Simulation summary

PBEsol+DMFT gives TiCo$_{3}$ (R$\bar{3}$m, #166) a theoretical band gap of 0.00 eV.
HSE06 gives GeSnSSe$_{3}$ (Cm, #8) (cell parameters taken from TiSnSSe$_{3}$) a theoretical band gap of 0.70 eV.
HSE06 predicts that Ga$_{2}$STe$_{2}$ (Imm2, #44) (under biaxial strain of -0.75% in the (100) plane) has a theoretical band gap of 2.32 eV.
DD-PBE0 gives PbHg$_{2}$S$_{3}$ (P3m1, #156) (cell parameters taken from PbCd$_{2}$S$_{3}$) a theoretical band gap of 0.91 eV.
optB88-vdW gives IrCo$_{3}$Al$_{4}$ (P4/mmm, #123) a theoretical band gap of 0.00 eV.
HISS gives Be8HfTa3 (Fmmm) a theoretical band gap of 0.00 eV.
rSCAN gives CsRbAgSb (P2$_{1}$/m, #11) a theoretical band gap of 1.41 eV.
HISS gives MnAu$_{3}$Al (P2$_{1}$/m, #11) a theoretical band gap of 0.00 eV.
HSE12 predicts that Cu4In3Bi (Cm) has a theoretical band gap of 0.00 eV.
r²SCAN+rVV10 gives MnIr2 (C2/m) (remark: not the ground state; doubtful) a theoretical band gap of 0.00 eV.
PBEsol gives Na2Ga2GeSn (P-6m2) a theoretical band gap of 0.00 eV.
r2SCAN gives B$_{7}$N$_{3}$P$_{3}$As (Imm2, #44) a theoretical band gap of 0.56 eV.
evGW0@r²SCAN predicts that CrAl (Fd$\bar{3}$m, #227) (under biaxial strain of +1.5% in the (110) plane) has a theoretical band gap of 0.92 eV.
HISS predicts that C$_{12}$H$_{16}$Cl$_{4}$N$_{2}$O$_{6}$Pt (P$\bar{1}$, #2) (under an applied pressure of 4 GPa) has a theoretical band gap of 2.96 eV.
HISS gives V$_{3}$Se (I$\bar{4}$2m, #121) a theoretical band gap of 0.00 eV.
r²SCAN+rVV10 predicts that HfTi$_{2}$PtSe$_{8}$ (P2/m, #10) (+3.6% shear, axes [100] and [010]) has a theoretical band gap of 0.00 eV.